Calculated properties

Task: estimate the r2SCAN result for O in an interstitial position in SiTi in No. 62 (additional low-energy O_i geometry, neighbours Ti ×4 and Si ×2, nearest pristine-lattice Ti site at 1.91 Å).
Answer: shortest O-Ti distance 1.98 Å and shortest O-Si distance 2.45 Å